CaY$_3$Ni$_8$ (R3m, no. 160) / r2SCAN / rigidity modulus: 44.9 GPa / elastic modulus (E): 120 GPa / transverse contraction ratio: 0.34 / crystal density: 7.15 g/cm³ / hydrostatic bulk modulus: 122 GPa / universal elastic anisotropy (A$_U$): 0.26